one-shot HSE06 on r2SCAN+rVV10 orbitals and geometries gives a free-standing HfO2 slab (parent phase: monoclinic P21/c, orientation: (001), cation layers: 6) (unpassivated slab, 2×1 in-plane supercell, 1 Ce in place of Hf per 53 Å², dopants in the second cation plane) (remark: the same calculation in r2SCAN+rVV10 missed its lab check) an energy change on moving Ce from the film's middle to the site, negative if favorable of -0.113 eV per Ce.